First-principles data

LDA predicts that a freestanding sheet of PbBr2 [R-3m] (2 layers) has an ionization energy of 7.18 eV.
PBE0@PBE predicts that a freestanding sheet of In2SeS [R3m] (4 layers) (remark: doubtful) has an ionization energy of 5.98 eV.
PBEsol predicts that the (0001) surface plane of beta-Si3N4 [P63/m] (7.3 Å film) has an ionization energy of 5.82 eV.
HSE06@PBE predicts that the (0001) surface plane of α-quartz-type BeF2 (8.7 Å film) has an ionization energy of 11.55 eV.
vdW-DF predicts that a freestanding sheet of SiGe3H (with Cl for the outermost H) has an ionization energy of 5.81 eV.
HSE06@PBE predicts that the (110) surface of diamond cubic Si [Fd-3m] (3.8 Å film, hydrogen-capped) has an ionization energy of 5.51 eV.
LDA gives a freestanding sheet of ScGe2SbS5 [P3m1] (1 layer) (remark: doubtful) an ionization energy of 5.44 eV.
PBE gives the (110) surface plane of CsCl-type CsI (16.5 Å film) an ionization energy of 4.94 eV. In the lab, CsI (Pm-3m) shows an ionisation energy of 6.4 eV (photoemission threshold).
TPSS predicts that the (100) surface plane of AlGa2Sb3 [Imm2] (4.3 Å film) has an ionization energy of 4.94 eV.
PBE+D3 gives a freestanding sheet of Ga2TeSe [P-3m1] (3 layers) (remark: doubtful) an ionization energy of 4.73 eV.
PBE predicts that a (010) surface slab of Al2GaN3 (about 14 Å thick ({110} on the underlying cubic axes), with In for the outermost Al) has an ionization energy of 4.52 eV.
PBE predicts that the (11-20) surface plane of Pb2SSe [R-3m] (4.2 Å film) has an ionization energy of 4.76 eV.
PBEsol gives the (010) surface plane of GeSiO4 [Cmmm] (6.1 Å film) an ionization energy of 7.98 eV.
PBE predicts that the (11-20) surface plane of AlGaNP [R3m] (7.1 Å film) has an ionization energy of 5.40 eV.
rev-vdW-DF2 predicts that a sheet of GeSb2Se2Te2 [R3m] (2 layers) (remark: doubtful) has an ionization energy of 5.77 eV.
HSE06@PBE gives the (0001) surface plane of α-quartz SiO2 [P3121] (5.5 Å film) an ionization energy of 9.61 eV. Experiment gives SiO2 (amorphous) an ionisation energy of 9.4 eV.
PBE predicts that the (100) surface plane of HfSiO4 [P-421m] (6.7 Å film) has an ionization energy of 7.76 eV.
PBE gives the (010) surface plane of TiHfO4 [P21/m] (7.7 Å film) an ionization energy of 7.42 eV.
revPBE predicts that a (110) surface slab of GaAs (about 8 Å thick) has an ionization energy of 4.65 eV.
HSE06@PBE gives a sheet of PbBrI [P3m1] (2 layers) (remark: doubtful) an ionization energy of 6.84 eV.
PBE+D3(BJ)+U gives the (110) surface plane of B3 ZnO (9.8 Å film) an ionization energy of 6.29 eV. In the lab, ZnO (P63mc) shows an ionisation energy of 7.82 eV (photoemission threshold).
WC gives the (100) surface plane of tetragonal perovskite HfSrO3 (11.4 Å film) an ionization energy of 6.07 eV.
PBEsol gives the (100) surface of Ga3PSb2 [Imm2] (8.3 Å film) an ionization energy of 4.79 eV.
LDA gives the (100) surface plane of HfO2 [P42/nmc] (8.9 Å film) an ionization energy of 5.47 eV.